{"compound": "La/H co-doped HfO2 (antipolar o-phase, Pbca, 6.25% La on cation sites, 3.12% H on anion sites)", "system": "σ = 0, single SQS configuration, Hf30La2O62H2", "method": "DFT-PBEsol", "remark": "not checked against measurements", "relative energy with respect to the ferroelectric Pca2_1 phase [meV per formula unit]": -9.8}
{"compound": "Ti3SiC2", "space_group": "P63/mmc", "system": "vacancy-assisted Hf migration, substituting for Si, as a complex with a vacant Si site", "method": "PBEsol on r2SCAN geometries", "remark": "the same calculation in r2SCAN missed its lab check; diffusion in real samples may be far faster", "diffusion activation energy at the equilibrium vacancy concentration, bulk Si reference [eV]": 3.53}
{"compound": "MgCp2 adsorbed on Si0.5Ge0.5(100), with OH on each dimer's Si and H on its Ge, on alternate sides of the row", "system": "undissociated, 0.82 molecules/nm²", "method": "r2SCAN+rVV10", "remark": "not checked against measurements; one random arrangement of the alloy", "adsorption energy E_ads (negative = exothermic) [eV]": -0.86}
{"compound": "short-circuited metal-insulator-metal stack (metal: Cr(001), insulator: wurtzite AlN(0001))", "system": "8 cation planes thick, bcc Cr strained to fit the film, abrupt single-domain model, planes counted from the interface that the polarization points away from", "method": "r2SCAN+rVV10", "remark": "not checked against measurements", "layer-resolved out-of-plane cation–anion polar shift (cation layer 7) [Å]": 0.59, "layer-resolved out-of-plane cation–anion polar shift (cation layer 8) [Å]": 0.62}
{"compound": "NbAl3", "space_group": "I4/mmm", "system": "vacancy-assisted vanadium migration, substituting for Al, as a complex with a vacant Al site", "method": "RPBE on r2SCAN geometries", "V magnetic moment at the saddle point [Bohr magnetons]": 0}
{"compound": "hafnon (HfSiO4)", "system": "Ti interstitial defect", "method": "DD-RSH-CAM", "remark": "a lower state may be missing; less sure for a partly filled d or f shell; a charge may not be stable; the carriers may be the host's own; this method missed its lab check", "ε(3-/2-) − Ev [eV]": 8.60, "Ec − ε(3-/2-) [eV]": 0.29}
{"compound": "aqueous H3PO4 cleavage of the B-N bond of the B(NH2)(OH)-NHB(NH2)2 cluster, a model of boron nitride", "system": "3 extra explicit H2O, [etchant] = 1 M, associative alternative to the lowest pathway found", "method": "r2SCAN-D4/SMD//B3LYP-D4", "remark": "this method missed its lab check", "maximum Gibbs energy rise from the reactants or any minimum to a later transition state at 25 °C [kJ/mol]": 41.8}
{"compound": "m-HfO2", "system": "O vacancy defect next to a Si atom occupying a Hf lattice site, O site with 3 Hf ligands, mean bond length 2.08 Å, net spin moment 1 μB when the charge is -1 and 0 μB when it is -2", "method": "HISS", "remark": "this method missed its lab check", "ε(2-/-) − Ev [eV]": 6.00, "Ec − ε(2-/-) [eV]": 0.58}
{"compound": "CuAu-I ordered InGaAs2", "space_group": "P-4m2", "system": "vanadium atom occupying a Ga lattice site, ordered alloy, ground-state structure in each charge state", "method": "DFT-HSE06", "remark": "not checked against measurements", "hydrostatic strain-induced shift in formation energy for charge state q = 0 at ΔV/V = -1.5% [meV]": 8, "hydrostatic strain-induced shift in formation energy for charge state q = 0 at ΔV/V = +1.5% [meV]": -7, "formation enthalpy change of the defect in charge state 0 with -2% equibiaxial strain in the (001) plane [meV]": 36, "formation enthalpy change of the defect in charge state 0 with +2% equibiaxial strain in the (001) plane [meV]": -43, "ΔE_form(-1% strain, uniaxial stress ∥ [100], tetragonal cell, q = 0) [meV]": 9, "ΔE_form(+1% strain, uniaxial stress ∥ [100], tetragonal cell, q = 0) [meV]": -11}
{"compound": "gas-phase dissociative electron attachment e⁻ + GaCl2(hfac) → GaCl2⁻ + hfac", "system": "hfac: hexafluoroacetylacetonato", "method": "ωB97M-V//ωB97X-D3(BJ)", "remark": "not checked against measurements", "thermochemical threshold Eth(0 K) [eV]": 1.25}
{"compound": "elementary step SiHF3* + * → SiF3* + H* on Pt(111)", "method": "harmonic transition-state theory on r2SCAN+rVV10//rev-vdW-DF2", "remark": "the same calculation in rev-vdW-DF2 missed its lab check on barriers; the path may rise further; it probably has a faster way to split; only an estimate, as no saddle converged", "log10(kf/s⁻¹) at 200 °C": 8.5, "log10(kf/s⁻¹) at 300 °C": 9.1, "log10(kf/s⁻¹) at 400 °C": 9.4, "common logarithm of the rate constant of the back reaction in s⁻¹ per site, at 300 °C and unit coverages": -6.1, "log₁₀ of the surface reaction probability per collision from the gas phase at 300 °C": -3.4}
{"compound": "V_O with added H near the a-HfO2/a-Al2O3 interface", "system": "a-HfO2 side of interface 1, d = 5.5 Å", "method": "DFT-r2SCAN", "remark": "one site in one model; shallow levels aren't counted; the passivant doesn't stay bonded at the defect; includes a wider rearrangement of the stack", "stable charge state at the a-HfO2 VBM [e]": 3, "stable charge state with the Fermi level at the conduction band minimum of a-HfO2 [e]": 1}